SnSiS4 in I-4; PBEsol; calculated band gap: 2.2 eV